Computed values

compound  space group  system  functional  remark  result
K4ZnP2  R-3m, rhombohedral  electrons as charge carriers  r2SCAN+SOC  -  maximum power factor divided by relaxation time at 300 K 2.3 ×10¹⁰ W/(m K² s); maximum power factor divided by relaxation time at 600 K 6.2 ×10¹⁰ W/(m K² s); maximum power factor divided by relaxation time at 900 K 16 ×10¹⁰ W/(m K² s)
KAuSe  Cmcm, orthorhombic  holes  HSE06+SOC  -  thermopower at 600 K for a doping level of 1e+18 cm⁻³ 622 μV/K; thermopower at 600 K for a doping level of 1e+19 cm⁻³ 426 μV/K; thermopower at 600 K for a doping level of 1e+20 cm⁻³ 243 μV/K; thermopower at 600 K for a doping level of 1e+21 cm⁻³ 117 μV/K
BaLa4Si3O13  P63, hexagonal  -  r²SCAN  signs depend on the cell's orientation  second harmonic generation (SHG) coefficient d33 -0.21 pm/V; second harmonic generation (SHG) coefficient d31 0.06 pm/V
GeAs2  Pbam, orthorhombic  -  r2SCAN+SOC  The undoped crystal's own electrons and holes change the coefficient by 10 μV/K or more up to 10¹⁸ per cm³ at 900 K, and the second set's often at heavier doping and lower temperature too. Those values hang on the gap, and on giving electrons and holes the same relaxation time. r2SCAN usually makes a gap too narrow. HSE06 gives these bands a gap of 1.24 eV  thermoelectric power of the undoped crystal at 600 K -423 μV/K; thermoelectric power of the undoped crystal at 900 K -296 μV/K